Simulation summary

Li<sub>4</sub>Re<sub>2</sub>O<sub>9</sub> [P-3c1, #165] | G₀W₀@r²SCAN (with r²SCAN's spin-orbit coupling added) | calculated minimum direct band gap (G0W0+SOC) 4.61 eV | calculated minimum direct gap minus fundamental gap from G0W0 with spin-orbit coupling 0.02 eV